Simulation summary

| crystal | symmetry | case | method | remark | result |
|---|---|---|---|---|---|
| ZrTa₃C₄ | Pm3̄m | - | DFT-PBEsol | - | density of states N(E) averaged over approximately EF ± 0.2 eV 0.285 states/eV per atom |
| Ti₃Nb₂Ru₃ | Cmmm | applied [010]–[100] shear of +4.5% | v2-sregTM | - | density of states N(E) averaged over approximately EF ± 0.2 eV 0.734 states/eV per atom |
| VZn | P4/nmm | - | mBEEF | doubtful | density of states N(E) averaged over approximately EF ± 0.2 eV 0.697 states/eV per atom; average Fermi velocity 3.009 10⁵ m/s |
| Mo₃CAs | Cmcm | - | MS1 | - | density of states N(E) averaged over approximately EF ± 0.2 eV 0.713 states/eV per atom |
| PdSn | Pnma | +0.8% uniaxial strain along [010] | WC | - | density of states N(E) averaged over approximately EF ± 0.2 eV 0.252 states/eV per atom |
| Hg2Sn2Se3Te | Amm2 | - | DFT-HSE06 | - | density of states N(E) averaged over approximately EF ± 0.2 eV 0.308 states/eV per atom |
| Ta4Mo3Ir | Pmmm | +1.6% biaxial strain in the (001) plane | OFR2 | - | density of states N(E) averaged over approximately EF ± 0.2 eV 0.565 states/eV per atom; strain energy per atom 9.229 meV/atom; average in-plane stress (tensile positive) 5.641 GPa |
| A15 Nb3Sn | Pm-3n | +2.4% uniaxial strain along [001], other dimensions held | DFT-r2SCAN | - | density of states N(E) averaged over approximately EF ± 0.2 eV 1.219 states/eV per atom; strain energy per atom 4.877 meV/atom; σ_uniaxial (tensile > 0) 4.734 GPa |
| GeSiC | Ima2 | at 3 GPa | DFT-r2SCAN | - | density of states N(E) averaged over approximately EF ± 0.2 eV 0.339 states/eV per atom |
| NbCrF6 | P4/mmm | on the lattice of NbMoF6 | DFT-PBEsol | - | density of states N(E) averaged over approximately EF ± 0.2 eV 0.789 states/eV per atom; spin polarization near EF 36.21 %; maximum atom-resolved spin moment 3.014 μB |
| Ti₄CuNi | P4/mmm | at 8 GPa | r²SCAN+rVV10 | - | density of states N(E) averaged over approximately EF ± 0.2 eV 0.573 states/eV per atom |
| Mn₂HgS₂Te | I4̄m2 | - | PBEsol+SOC | not the ground state | density of states N(E) averaged over approximately EF ± 0.2 eV 0.373 states/eV per atom; maximum atom-resolved spin moment 4.192 μB; max. abs. orbital moment on a single atom 0.018 μB |
| Ta₃Ru | P4/mmm | (001) in-plane biaxial strain of -1.5% | optPBE-vdW | - | density of states N(E) averaged over approximately EF ± 0.2 eV 0.483 states/eV per atom; average Fermi velocity 5.162 10⁵ m/s; strain energy per atom 9.420 meV/atom; average in-plane stress (tensile positive) -5.762 GPa |
| NiIn₄ | Im3̄m | - | PBEsol+SOC | doubtful | density of states N(E) averaged over approximately EF ± 0.2 eV 0.563 states/eV per atom |
| gamma-MoC | - | +1.5% biaxial (0001) strain at constant perpendicular cell length | SCAN | - | density of states N(E) averaged over approximately EF ± 0.2 eV 0.204 states/eV per atom; average Fermi velocity 5.691 10⁵ m/s; strain energy per atom 10.69 meV/atom; average in-plane stress (tensile positive) 12.12 GPa |
| Pb2Se3 | R-3c | -1% biaxial strain in the (0001) plane | DFT (LDA) | - | density of states N(E) averaged over approximately EF ± 0.2 eV 0.869 states/eV per atom |
| Sr₂Cu₂Al | R3̄m | +2.4% biaxial (0001) strain at constant perpendicular cell length | HSEsol | - | density of states N(E) averaged over approximately EF ± 0.2 eV 0.517 states/eV per atom |
| WGe₂ | I4/mmm | - | SCAN | - | density of states N(E) averaged over approximately EF ± 0.2 eV 0.208 states/eV per atom; average Fermi velocity 4.626 10⁵ m/s |
| VFeCoPt | Pmmm | - | PBEsol+SOC | doubtful | density of states N(E) averaged over approximately EF ± 0.2 eV 0.606 states/eV per atom; maximum atom-resolved spin moment 2.039 μB; max. abs. orbital moment on a single atom 0.061 μB |
| Ta₂NbMo₅ | I4/mmm | - | DFT-PBEsol | - | density of states N(E) averaged over approximately EF ± 0.2 eV 0.527 states/eV per atom; polycrystalline shear modulus in the Voigt-Reuss-Hill approximation 108.6 GPa; Hill Young's modulus EH 284.9 GPa; elastic stiffness coefficient c11 386.2 GPa; elastic stiffness coefficient c12 212.2 GPa; elastic stiffness coefficient c13 156.7 GPa |
| NbW₄Mo₂ | Cm | (001) in-plane biaxial strain of +3% | DFT-r2SCAN | - | density of states N(E) averaged over approximately EF ± 0.2 eV 0.386 states/eV per atom; strain energy per atom 40.06 meV/atom; average in-plane stress (tensile positive) 13.07 GPa |
| Ni₄Cu₃ | I4/mmm | - | WC | - | density of states N(E) averaged over approximately EF ± 0.2 eV 1.125 states/eV per atom; spin polarization near EF -61.63 %; maximum atom-resolved spin moment 0.411 μB |
| HfNbSeTe3 | Pm | - | optB86b-vdW | - | density of states N(E) averaged over approximately EF ± 0.2 eV 0.538 states/eV per atom |
| Hf₄TiMo | Amm2 | - | OFR2 | - | density of states N(E) averaged over approximately EF ± 0.2 eV 1.145 states/eV per atom |
| Ta₂TiSi₂C₅ | P3m1 | - | DFT-PBEsol | - | density of states N(E) averaged over approximately EF ± 0.2 eV 0.356 states/eV per atom |
| La₂YBiTe₂ | Imm2 | -1.2% [001] uniaxial strain | DFT-r2SCAN | - | density of states N(E) averaged over approximately EF ± 0.2 eV 0.541 states/eV per atom; strain energy per atom 0.828 meV/atom; σ_uniaxial (tensile > 0) -0.659 GPa |
| Nb₅Se₄ | I4/m | +0.75% [100] uniaxial strain | DFT-r2SCAN | - | density of states N(E) averaged over approximately EF ± 0.2 eV 0.510 states/eV per atom; strain energy per atom 0.244 meV/atom; σ_uniaxial (tensile > 0) 0.596 GPa |
| MnOsSi2 | P21 | - | DFT-PBEsol | - | density of states N(E) averaged over approximately EF ± 0.2 eV 0.606 states/eV per atom; spin polarization near EF -39.14 %; maximum atom-resolved spin moment 0.822 μB |
| GdPtSi | I4₁md | - | DFT-PBEsol | - | density of states N(E) averaged over approximately EF ± 0.2 eV 0.638 states/eV per atom; spin polarization near EF 0.94 %; maximum atom-resolved spin moment 6.800 μB |
| GeSi2 | P6222 | - | DFT-PBEsol | - | density of states N(E) averaged over approximately EF ± 0.2 eV 0.372 states/eV per atom |
| ordered Sn₀.₆Ge₀.₄ | Cm | - | DFT (LDA) | - | density of states N(E) averaged over approximately EF ± 0.2 eV 0.427 states/eV per atom |
| Fe₈Ag | I4/mmm | - | MVS | - | density of states N(E) averaged over approximately EF ± 0.2 eV 0.608 states/eV per atom; spin polarization near EF -62.36 %; maximum atom-resolved spin moment 2.814 μB |